GeSnC2 [R3m]; DFT-r2SCAN; density of states within about 0.2 eV of the Fermi level 0.149 states/eV per atom
MgCuSn [F-43m]; PET-OMat-S (machine-learned potential); formation energy -0.2 eV per atom
Ga$_2$PAs [P$\bar{4}$m2, No. 115]; GFN1-xTB (tight binding) (remark: without LO-TO splitting); highest zone-center phonon frequency 322 cm⁻¹
t-ZrO$_2$, under an applied pressure of 2.5 GPa; DFT-PBEsol; theoretical band gap 4.0 eV [lab value: ZrO2 (tetragonal, P42/nmc) at ambient pressure: band gap = 5.8 eV]
Mo4Se3Te5 [Pm], +3% uniaxial strain along [010]; rVV10; lattice constant a 6.238 Å; lattice constant b 3.568 Å; lattice constant c 13.42 Å; density 6.999 g/cm³; mean distance to the nearest neighbour 2.702 Å; shortest distance from Te to its first shell of neighbours 2.737 Å
Al3P2As [P3m1], +1.5% biaxial strain in the (10-10) plane; GW (G₀W₀@LDA); theoretical smallest direct gap 2.707 eV
gold gallium selenide (AuGaSe$_2$) [P3m1, No. 156]; MACE-MPA-0 (machine-learned potential); elastic constant C44 6.46 GPa
Ba2HfZrO6 [P4/mmm], +2.25% uniaxial strain along [001]; HSE06@PBE; theoretical band gap 5.1 eV
lead germanide (PbGe) [F$\bar{4}$3m, No. 216]; AM05; volume 32 Å³ per atom
h-TiAl$_2$, ε_[010] = +2%, uniaxial; DFT-PBEsol; density of states within about 0.2 eV of the Fermi level 0.449 states/eV per atom
vanadium sulfide (VS$_2$), sheet; DFT-r2SCAN; ionization potential 6.3 eV
Ba2TiSi2O8 [P4bm], -0.75% biaxial strain in the (100) plane; rigid-ion Morse (force field); energy relative to the unstrained cell 0.653 meV/atom; mean in-plane stress, positive in tension -0.969 GPa